DFT (r2SCAN) predicts that Mg2Ag3 (space group P42/m) has a formation enthalpy of -0.13 eV/atom.
DFT (r2SCAN) predicts that NaBaCaNbO5 (space group P4/nmm) has a formation enthalpy of -2.90 eV/atom.
r2SCAN+rVV10 predicts that Cr(BF4)F (space group C2/c) has a formation enthalpy of -2.92 eV/atom.
r2SCAN+rVV10 predicts that AgHgSCl (space group Pmma) has a formation enthalpy of -0.47 eV/atom.
r2SCAN+rVV10 predicts that NaFe3O5 (space group C2/m) has a formation enthalpy of -1.72 eV/atom.
DFT (r2SCAN) predicts that Sc4Pt7Ga6 (space group R3m) has a formation enthalpy of -1.00 eV/atom.
DFT (r2SCAN) gives YScSi3 (space group Pmma) a formation enthalpy of -0.67 eV/atom.
hybrid DFT (HSE06) predicts that Cs3AuO3 (space group C2/m) has a formation enthalpy of -0.86 eV/atom.
DFT (r2SCAN) predicts that SrRh3B2 (space group P6/mmm) has a formation enthalpy of -0.61 eV/atom.
DFT (r2SCAN) gives Mn5FeC3 (space group P2/m) a formation enthalpy of -0.03 eV/atom.
DFT-PBE predicts that LuGeSi (space group I41/amd) has a formation enthalpy of -0.53 eV/atom.
r2SCAN+D4 gives (C4N2Cl4)(Cl2)2 (space group P-1) a formation enthalpy of -0.08 eV/atom.